First-principles data

Compound, Space group, Case, Functional, Remark, Result
H/Si(100)-(2×1) at one H per dimer atom, -, "reaction Mo(cht)(CO)3 → Mo(cht)(CO)2* + CO (Mo(cht)(CO)3 = tricarbonyl(cycloheptatriene)molybdenum), A = 1.18 nm² per cell", rev-vdW-DF2//r2SCAN+rVV10, not checked against measurements, "ΔE, separated reactants → adsorbed products 0.57 eV; reaction energy from the separated reactants to the separated products 0.67 eV; byproduct desorption energy, E_des 0.11 eV"
β-Si3N4, P63/m, "interstitial Fe, charge 0, spin 1, about S6 symmetry, nucleus: N with 3 Si at 1.73 Å, 3.3 Å from the atom with the most spin, mean of 6 alike", DD-PBE0 on HSE06 geometries, -, isotropic hyperfine parameter A_iso of ¹⁴N -2.02 MHz; axial part b of the ¹⁴N hyperfine interaction (A∥ = a_iso + 2b) 0.10 MHz; e²Qq/h (¹⁴N) -2.38 MHz; integrated spin magnetization in the atom's Voronoi volume -0.016 electrons
m-ZrO2, -, "pair made of F in an interstitial position and H in an interstitial position (F_i–H_i), charge -1, spin 1/2, about C1 symmetry, nucleus: Zr with 7 O at 2.05 to 2.28 Å, 5.74 Å from the atom with the most spin", DD-PBE0 on HSE06 geometries, "hardly checked against measurements for such a metal; this charge is never the stable one; the orbital term is left out, and may be large; the isotropic part lacks core polarization", axial hyperfine parameter b of ⁹¹Zr (defined by A∥ = a + 2b) 0.33 MHz
single Ru atom adsorbed on monolayer 1T-HfS2, -, -, r2SCAN+rVV10, -, "nearest-neighbour distance to S at the saddle point for the most facile hop 2.28 Å; vertical distance above the clean surface's outermost atom at the saddle of the minimum-barrier hop 0.98 Å; Bader charge at the transition state of the lowest-barrier hop 0.29 e; abs(m_s) of the adatom from Hirshfeld partitioning, saddle point of the lowest-barrier hop 1.74 μ_B"
gaseous NiClBr⁻, -, "doublet, anion of: bromochloronickel", ωB97X-D3(BJ), -, harmonic normal-mode frequency no. 1 of 4 counted from the lowest 42 1/cm; harmonic normal-mode frequency no. 2 of 4 counted from the lowest 88 1/cm; harmonic normal-mode frequency no. 3 of 4 counted from the lowest 220 1/cm; harmonic normal-mode frequency no. 4 of 4 counted from the lowest 375 1/cm
Ag, Fm-3m, substitutional P dopant (PAg), RPBE + defect scattering theory, -, "residual resistivity increase per at.% of defects, dilute limit 8.86 μΩ cm per at.%"
the reaction COOH* → CO2* + H* on Ru(0001), -, -, rev-vdW-DF2, this method missed its lab check, energy barrier for the surface reaction from the adsorbed initial state 0.95 eV
(110) face of bare tantalum, -, "ordered monolayer of the phosphonic acid C12H27O3P (R-PO(OH)2 → RPO3* + H2, R = dodecyl), 2-molecule cell, 3.72 molecules/nm²", optB88-vdW on rev-vdW-DF2 geometries, this kind of calculation missed its lab check; such changes were mostly too negative; noisy by about 0.05 eV, ΔWF upon coating -2.38 eV